| Compound | Symmetry | Case | Functional | Remark | Frequency of the lowest phonon-scattering resonance, sharp or broad, determined from scattering phase shifts [THz] |
|---|---|---|---|---|---|
| 3C-SiC | F-43m | substitutional Re impurity at the Si site, +1 charge state with 2 unpaired e⁻ | PBEsol (partly with r2SCAN force constants) + T-matrix | not checked against measurements; the defect's scattering is probably a little low; a charged defect's resonance can depend on the cell's size; leaves out scattering by the defect's spin or reorientation | 3.5 |